{"formula": "CF3C(O)CCOH* → CF3C(O)CCO* + H* on Rh(100)", "xc": "harmonic transition-state theory on rev-vdW-DF2", "remark": "this method missed its lab check on barriers", "log10 of the forward rate constant in s⁻¹ (200 °C)": 2.5, "log10 of the forward rate constant in s⁻¹ (300 °C)": 4.5, "log10 of the forward rate constant in s⁻¹ (400 °C)": 5.8, "log10 of the backward rate constant in s⁻¹ (300 °C, per site at unit coverages)": 3.4, "log10 of the reaction probability per collision from the gas (300 °C)": 0.0}
{"formula": "CCH2CCHCHCC adsorbed on Ir(100)", "xc": "rev-vdW-DF2", "net Bader charge on the adsorbate [e]": -0.88, "work function change on adsorption (one adsorbate per 1.19 nm²) [eV]": -0.85, "highest harmonic wavenumber of the adsorbate [cm-1]": 3038}
{"formula": "ordered Hf0.5Zr0.5O2", "sg": "Pc, monoclinic", "case": "(H_{i} + W_{Hf}) complex, polar orthorhombic phase, Hf and Zr in alternate (001) planes, charge -2, spin 1/2, about C1 symmetry, nucleus: W with 1 H at 1.71 Å, 6 O at 2.06 to 2.29 Å and 1 Zr at 2.91 Å, part of the defect and with the most spin", "xc": "DD-PBE0 on HSE06 geometries", "remark": "transition-metal guests' couplings missed their lab check; the orbital term is left out, and may be large; the isotropic part lacks core polarization", "axial ¹⁸³W hyperfine coupling b (A∥ = a + 2b) [MHz]": 23.5}
{"formula": "amorphous Ga-Zn oxide (Ga:Zn = 2:1)", "case": "O atom (neighbours Ga at 1.86 Å (which has 4 O), Ga at 1.87 Å (4 O), Ga at 1.92 Å (4 O); 3.98 Å from the defect) at an O vacancy holding one H (charge +1; as H on metal; the missing O was bonded to 2 Ga and 1 Zn; nearest metals Ga at 1.7 Å, Zn at 2.0 Å, Ga at 2.5 Å, Zn at 2.9 Å and Ga at 3.1 Å)", "xc": "HSE06 on r2SCAN geometries", "remark": "such values missed their lab check; a learned potential made the glass; includes a lasting rearrangement of the glass", "quadrupole coupling C_Q of ¹⁷O [MHz]": 5.74, "field-gradient asymmetry η": 0.35}
{"formula": "wurtzite GaN", "sg": "P63mc, hexagonal", "case": "(Si_{Ga} + Ca_{Ga}) complex, spin state with total moment 1 μB for defect charge +1 and 0 μB for defect charge 0", "xc": "HISS + one-dimensional multiphonon theory with HSE06 coupling", "remark": "such values missed their lab check badly, and real capture can be far faster", "direct multiphonon capture cross-section at 300 K (hole capture at charge 0) [cm²]": 2.4e-14}
{"formula": "2H-AlN", "case": "(Zr_{Al} + Ga_{Al}) complex, charge 0, spin 1/2, about Cs symmetry, nucleus: Al with 4 N at 1.85 to 1.90 Å, 3.21 Å from the atom with the most spin, mean of 2 alike", "xc": "HSE06", "remark": "the sign means little, as η is near 1", "quadrupole coupling eQVzz/h of ²⁷Al [MHz]": 2.28, "field-gradient asymmetry η": 0.94}
{"formula": "OH/NH-terminated β-Si3N4(0001) (6.0 OH nm⁻², 6.0 NH nm⁻²)", "case": "band of the Si-O stretch of OH bonded to Si (mixed with the antisymmetric Si-N stretch of NH bonded to two Si; one mode per cell) at the reacting site after the step O-H* + HfCl4 → O-HfCl3* + HCl, cell covering 1.5 square nanometres", "xc": "HSE06-D3(BJ)", "remark": "such values missed their lab check in r2SCAN+rVV10; the product may have lower forms", "harmonic wavenumber [cm-1]": 903}
{"formula": "(01-12) face of α-AlF3 after addition of one AlF3 formula unit", "case": "added Al atom (originally bonded to 5 F) carrying 2 tfac (the surface has 2 F fewer; tfac = trifluoroacetylacetonate), simulation cell with a 1.92 nm² cross-section parallel to the surface", "xc": "r2SCAN+rVV10", "Bader charge of the Al atom [e]": 2.62, "total Bader charge of the ligands [e]": -1.68, "outward displacement of the Al atom [Å]": 0.57, "length of the Al atom's shortest bond to the surface [Å]": 1.74, "number of the Al atom's remaining bonds to the surface": 2}
{"formula": "otherwise H-covered 3C-SiC(001)-2×1", "case": "reaction SiHCl(g) → SiHCl* (addition to dangling bonds; the Si atom bridges the two sites) at the two atoms of one dimer (bare Si and bare Si), 1.52 nm² cell", "xc": "RPBE//r2SCAN+rVV10", "remark": "not checked against measurements; other bonds change too; the product isn't quite the equation's", "reaction energy (from the separated reactants to the product) [eV]": -2.62}
{"formula": "a free-standing (010) film of 6 cation layers cut from polar orthorhombic (Pca21) HfO2", "case": "polar axis c, 2×1 cell, bare, doped with 2 La for Hf and 1 O vacancy per 53 Å² cell, dopants in the middle layers", "xc": "r2SCAN on r2SCAN+rVV10 geometries", "remark": "not checked against measurements; includes the doped film's leaving its phase; its sign can depend on which middle layer the dopants took", "change on doping in the vacuum-level step (face with the higher vacuum level before doping minus face with the lower vacuum level before doping) [eV]": -1.73}
{"formula": "freestanding (-111)-oriented monoclinic Hf0.5Zr0.5O2 (P21/c) thin film with a thickness of 6 cation layers", "case": "Hf/Zr alternate-plane ordering, clean, 2 Nd-for-Hf substitution and 1 V_O per 44 Å² surface unit cell, dopants in the subsurface cation plane (second from the surface)", "xc": "r2SCAN on r2SCAN+rVV10 geometries", "remark": "the same calculation in r2SCAN+rVV10 missed its lab check; includes a move of the O vacancy to the surface", "segregation energy from the film's middle (negative if favorable) [eV per Nd]": -0.412}
{"formula": "the aqueous cleavage of the W-N bond of WO2(OH)-NHWO2OH (a cluster model of the oxidised surface of a nitride of W) by H2O2 (keeping its O-O bond)", "case": "3 further explicit waters, etchant at 1 mol/L, a path on which the metal first binds the new group", "xc": "r2SCAN-D4/SMD//B3LYP-D4", "remark": "this method missed its lab check; the metal has fewer neighbors than in many solids, so may react far more easily than its film; the metal may hold too few waters; ωB97M-V's barriers on metals are below measured ones; forms with a further bridge, which can be much lower, were left out", "Gibbs energy barrier at 25 °C (largest rise from the reactants or any minimum reached first, even off the path) [kJ/mol]": 26.9, "log10 of the Eyring rate per bond in s⁻¹ (25 °C, 1 mol/L of etchant)": 8.1}
{"formula": "interstitial C near the interface of nitrided SiO2 on 4H-SiC(11-20)", "case": "5.3 Å into the amorphous SiO2 from interface 2, bonded to 1 O + 1 Si at charge +2, bonded to 1 O + 2 Si at charge -1", "xc": "HSE06", "remark": "one site in one model; shallow levels aren't counted; includes a wider rearrangement of the stack", "stable charge with the Fermi level at the VBM of 4H-SiC [e]": 2, "stable charge with the Fermi level at the CBM of 4H-SiC [e]": 0.00}
{"formula": "reactant complex of the gas-phase abstraction Si(CH3)3(N(CH3)2) + Br → Si(CH2)(CH3)2(N(CH3)2) + HBr", "case": "total electron spin 1/2", "xc": "ωB97X-D3(BJ)", "C-H distance (bond that the reaction breaks) [Å]": 1.10, "C-H Mayer bond order (bond that the reaction breaks)": 0.92, "Br-H distance (bond that the reaction forms) [Å]": 3.03, "Br-H Mayer bond order (bond that the reaction forms)": 0.00}
{"formula": "adsorbate-free Ta(110)", "case": "band of the bend of CH bonded to two C and two Ta (mixed with the C-C stretch of CH bonded to two C and two Ta; the 7th highest in wavenumber of 9 such; one mode per cell) at the reacting site after the step RuCp2 → Ru(C5H5)* + C5H5*, cell covering 1.2 square nanometres", "xc": "r2SCAN+rVV10", "remark": "not checked against measurements; the product may have lower forms", "infrared intensity (per cell, field normal to the surface) [km/mol]": 0.4}
{"formula": "adsorbate-free Ru(0001)", "case": "surface Ru atom (bonded to H and 9 Ru; level with the adsorbate-free surface's top heavy atom) beside intact adsorbed Mo(NtBu)2(NMe2)2, surface coverage 0.63 nm⁻²", "xc": "RPBE ΔSCF on r2SCAN+rVV10 geometries", "remark": "its lab check passed, but had no case like this; partly dissociated, with a bond stretched by over 18%", "core-level Ru 3d5/2 binding energy (from the Fermi level, calibrated to one measured line) [eV]": 279.65, "core-level Ru 3d5/2 binding-energy shift (relative to the substrate's own line) [eV]": -0.35}
{"formula": "the aqueous cleavage of the Si-Cl bond of Si(SiH3)3-Cl (a cluster model of silicon after a halogen's etch) by HF2⁻", "case": "no further explicit waters, etchant at 1 mol/L, associative path", "xc": "ωB97M-V/C-PCM//B3LYP-D4", "remark": "this method missed its lab check; rough, as its top isn't a saddle; with so few waters the barrier may be far off", "Gibbs energy barrier at 25 °C (largest rise from the reactants or any minimum reached first) [kJ/mol]": 25.5, "log10 of the Eyring rate per bond in s⁻¹ (25 °C, 1 mol/L of etchant)": 8.3}
{"formula": "amorphous indium-gallium oxide (2:1 In:Ga)", "case": "Ga atom (bonded to 4 O; 1.99 Å from the defect) at an O vacancy (charge +2; the missing O was bonded to 2 In and 1 Ga; nearest metals Ga at 2.0 Å, In at 2.3 Å, In at 2.6 Å, Ga at 2.9 Å and Ga at 3.7 Å)", "xc": "LAK on r2SCAN geometries", "remark": "such values missed their lab check; a learned potential made the glass", "quadrupole coupling C_Q of ⁷¹Ga [MHz]": -13.5}
{"formula": "amorphous 2:1:3 indium-gallium-zinc oxide", "case": "In atom (bonded to 6 O; 2.46 Å from the defect) at interstitial H (charge -1; as a hydroxyl; nearest metals In at 2.3 Å, In at 2.5 Å, Zn at 2.5 Å, Zn at 2.6 Å and Zn at 2.7 Å)", "xc": "LAK on r2SCAN geometries", "remark": "such values missed their lab check, which had only other elements; a learned potential made the glass; metals trap two of the electrons, and in HSE06 such forms are almost never as stable as charge +1", "quadrupole coupling C_Q of ¹¹⁵In [MHz]": -216}
{"formula": "amorphous 3:1:2 indium-gallium-zinc oxide", "case": "In atom (bonded to 6 O; 3.44 Å from the defect) at interstitial H (charge +1; as a hydroxyl; nearest metals Ga at 2.3 Å, In at 2.7 Å, In at 2.7 Å, In at 2.9 Å and In at 2.9 Å)", "xc": "LAK on r2SCAN geometries", "remark": "such values missed their lab check, which had only other elements; a learned potential made the glass; includes a lasting rearrangement of the glass", "quadrupole coupling C_Q of ¹¹⁵In [MHz]": -185}
{"formula": "gaseous GaH(NEtMe)", "case": "name: (ethylmethylamido)hydridogallium", "xc": "binary-encounter-Bethe (BEB) theory on Hartree-Fock orbitals with an ωB97M-V threshold", "remark": "this method missed its lab check", "peak total electron-impact ionization cross section [Å²]": 13.8}
{"formula": "H_i near the a-Y2O3/a-SiO2 interface", "case": "3.7 Å inside a-Y2O3 from interface 1, coordinated by 1 O (q = +1) or 3 Y (q = -1)", "xc": "TASK", "remark": "one site in one model; a metastable level in HSE06; includes a wider rearrangement of the stack; the H stays a proton, with its electrons on the stack's own atoms; its depth differs with its charge; the same calculation in HSE06 missed its lab check", "transition level above valence band of amorphous Y2O3 (+1/0) [eV]": 3.98, "transition level above valence band of amorphous Y2O3 (0/-1) [eV]": 0.77}
{"formula": "heavily doped Ge (Fd-3m) with Mn substituting for 1.56% of the host atoms (6.8×10²⁰ cm⁻³)", "case": "regularly spaced neutral dopants, constrained to the pristine r2SCAN cell, no SO coupling, CBM assigned to the L point", "xc": "LAK on r2SCAN geometries", "remark": "not checked against measurements; its carriers are neither clearly free nor bound; the valence band edge is ill-defined", "mean energy of the second-lowest minority-spin Mn d level in the conduction band (above the valence band edge) [eV]": 2.80, "bottom of the second-lowest minority-spin Mn d level in the conduction band (above the valence band edge) [eV]": 2.67, "top of the second-lowest minority-spin Mn d level in the conduction band (above the valence band edge) [eV]": 2.93, "filling of the second-lowest minority-spin Mn d level in the conduction band [%]": 0.0, "share on Mn of the second-lowest minority-spin Mn d level in the conduction band [%]": 36}
{"formula": "orthorhombic TiSi (titanium silicide)", "sg": "Pnma, orthorhombic", "case": "Ir_{Si}", "xc": "optB86b-vdW on r2SCAN geometries", "remark": "not checked against measurements", "solution energy (against bulk Ir and bulk Si) [eV]": 0.81}
{"formula": "ZnO (P63mc) with Be on 1.39% of the Zn sites (5.9×10²⁰ cm⁻³)", "case": "periodic array of neutral dopants, at the undoped r2SCAN lattice, no spin-orbit coupling", "xc": "TASK on r2SCAN geometries", "remark": "not checked against measurements", "dopant scattering potential for electrons (rms matrix element times cell volume, between states 0.40 Å⁻¹ apart and 0.54 eV from the band edge) [eV Å³]": 54}
{"formula": "cubic ScN (scandium nitride)", "sg": "Fm-3m, cubic", "case": "under uniaxial tension along [100], all other stress components relaxed", "xc": "r2SCAN", "true tensile stress (at 1% tensile strain) [GPa]": 3.47, "true tensile stress (at 2.5% tensile strain) [GPa]": 7.94}
{"formula": "bare Si(001)-2×1", "case": "reaction H2O(g) → OH* + H* (dissociative adsorption) at facing atoms of two dimer rows (bare Si and bare Si), calculated in a cell of 2.36 square nanometers", "xc": "HSE06-D3(BJ)//r2SCAN+rVV10", "remark": "a state with two lone dangling bonds may have a lower, spin-polarized form; its k-points omit Γ, so the gap may be too wide", "computed gap of the thin slab with its surface states (with the products adsorbed) [eV]": 0.92}
{"formula": "zinc blende ZnO with Hf on 2.08% of the cation sites and compensating vacancies on 2.08% of the cation sites", "case": "stress-free, one quasi-random Zn46HfO48 cell", "xc": "HSE06 on r2SCAN+rVV10 geometries", "remark": "not checked against measurements", "energy relative to the wurtzite phase [meV per formula unit]": 32.0}
{"formula": "an extra Ru atom in amorphous Ge2As3Se5", "case": "Fermi level at mid-gap", "xc": "PBEsol on r2SCAN geometries", "remark": "not checked against measurements; a learned potential made the glass; the guest binds to a flaw of the glass in some cells", "most stable charge state [e]": 0.00}
{"formula": "initially bare TiN(100), then modified (N replaced by 2 O: 8.4 per nm²)", "case": "recoil ejection of Ti from the surface, kick along the outward normal to the Ti atom, which has 4 Ti-O bonds to the surface and lies 0.61 Å below the highest atom, 0.71 nm² cell at 0 K, one trajectory after a recoil of 15.6 eV", "xc": "r2SCAN molecular dynamics", "rise of the Ti (at 6.96 fs) [Å]": 0.54, "rise of the Ti (at 14.36 fs) [Å]": 1.07, "rise of the Ti (at 20.84 fs) [Å]": 1.52, "rise of the Ti (at 29.42 fs) [Å]": 2.05, "rise of the Ti (at 39.54 fs) [Å]": 2.58, "rise of the Ti (at 49.66 fs) [Å]": 3.03}
{"formula": "V_O+NH defect near the interface of a-HfO2 on single-layer WS2", "case": "z = 1.1 Å into amorphous HfO2, with z = 0 at interface 1", "xc": "HSE06+D3(BJ)", "remark": "one site in one model", "net spin moment (charge state 0) [μB]": 0.00}
{"formula": "single Ge adatom on bare α-quartz SiO2(0001), closed by siloxane bridges", "xc": "r2SCAN+rVV10", "distance to the nearest O atom (at the easiest hop's saddle) [Å]": 3.08, "height above the clean surface's outermost atom (at the easiest hop's saddle) [Å]": 2.76, "Bader charge (at the easiest hop's saddle) [e]": 0.03, "magnitude of its Hirshfeld spin moment (at the easiest hop's saddle) [μB]": 1.87}